| Crystal | Space group | System | Theory | Remark | Result | experimental value |
|---|---|---|---|---|---|---|
| MgZnSe<sub>2</sub> | P-4m2 | - | DFT (PBEsol) | - | energy of mixing from ZnSe and MgSe in the F-43m structure 16.57 meV/atom | - |
| rock-salt MgSe | - | - | PET-OMat-S (machine-learned potential) | - | highest zone-centre vibration of the computed cell 210.0 cm⁻¹ | - |
| Cu<sub>2</sub>TlSe<sub>2</sub> | I4/mmm | - | DFT (PBEsol) | - | calculated band gap 0.00 eV | - |
| InGaAlBP<sub>4</sub> | Cm | - | vdW-DF-cx | doubtful: it includes the strain energy of another functional's geometry | energy of mixing from Ga2AlBP4 and In2AlBP4 in the Cm structure 5.116 meV/atom | - |
| TiPtGe<sub>2</sub> | Pmn2<sub>1</sub> | - | DFT (PBE) | - | density of states within about 0.2 eV of the Fermi level 0.408 states/eV per atom | - |
| Cd<sub>2</sub>ZnS<sub>2</sub>Se | P3m1 | Au atom occupying a Zn lattice site, 1/4 substitution | DFT (PBE) | doubtful: the moment doesn't fit the electron count, so bands are partly filled on this k-mesh | net spin moment of the cell 0.554 μB; largest spin moment on one atom 0.119 μB | - |
| ScCoSi | Fmmm | - | DFT (PBE) | - | energy of formation -0.38 eV/atom | - |
| ScInN<sub>2</sub> | Pmn2<sub>1</sub> | C atom occupying a N lattice site (next to 1 In and 3 Sc), 1/16 substitution | r²SCAN+D3(BJ)-ATM | - | net spin moment of the cell 1 μB; largest spin moment on one atom 0.511 μB | - |
| zinc-blende GaSb(110) slab | - | 4.3-Å-thick slab | DFT (PBE) | - | calculated band gap 0.95 eV | bulk GaSb (cubic, F-43m): band gap = 0.72 eV (300 K) |
| ZB InP(110) slab | - | 14.5-Å-thick slab | WC | - | ionization energy 5.17 eV | ionisation energy = 5.69 eV ((110) face, photothreshold) |
| MgZnGa<sub>4</sub>O<sub>8</sub> | F-43m | neutral missing O atom (next to 3 Ga and 1 Zn), cell size N<sub>atoms</sub> = 28 | HSE06@PBE | - | calculated widest gap near the Fermi level 2.128 eV; calculated gap between filled and empty levels 2.128 eV | undoped Zn0.5Mg0.5Ga2O4 (alloy, spinel, Fd-3m): optical gap = 4.75 eV (single crystal, 298 K, direct, from α² extrapolation, optical absorption) |
| ScTaC<sub>2</sub> | R-3m | neutral B interstitial defect, 28 atoms per supercell, pure elements as reference | PW91 | doubtful: it includes the strain energy of another functional's geometry | defect formation energy 2.21 eV | - |